Task: estimate the hybrid DFT (HSE06) result for a carbon substitutional on boron complexed with a sulfur substitutional on nitrogen in zinc blende BN (charge +1, spin 1/2, about C3v symmetry, nucleus: B with 4 N at 1.55 to 1.61 Å, 2.6 Å from the atom with the most spin, mean of 6 alike).
Answer: ¹¹B nuclear quadrupole coupling eQV_zz/h 0.61 MHz, η 0.50, net spin within the atom's Voronoi cell 0.009 electrons, s-orbital spin population in the atom's PAW sphere 0.001 electrons and PAW-sphere p spin population of the atom 0.005 electrons

Q: What does hybrid DFT (HSE06) give for B on Ga's site next to a vacancy of Ga in zinc-blende GaAs (F-43m) (charge 0, spin 3/2, about Cs symmetry, nucleus: B with 4 As at 2.13 to 2.16 Å, part of the defect, 2.13 Å from the atom with the most spin) (remark: the ground state is unsure)?
A: The ¹¹B nuclear quadrupole coupling eQV_zz/h is -0.15 MHz, the net spin within the atom's Voronoi cell is 0.015 electrons, the s-orbital spin population in the atom's PAW sphere is -0.001 electrons and the PAW-sphere p spin population of the atom is -0.001 electrons.

Task: estimate the hybrid DFT (HSE06) result for an aluminum substitutional on magnesium complexed with a boron substitutional on magnesium in MgO (charge +1, spin 1/2, about Cs symmetry, nucleus: B with 3 O at 1.53 Å and 3 Mg at 2.53 Å, part of the defect and with the most spin).
Answer: ¹¹B nuclear quadrupole coupling eQV_zz/h -1.49 MHz, η 0.03, net spin within the atom's Voronoi cell 0.660 electrons, s-orbital spin population in the atom's PAW sphere 0.129 electrons and PAW-sphere p spin population of the atom 0.278 electrons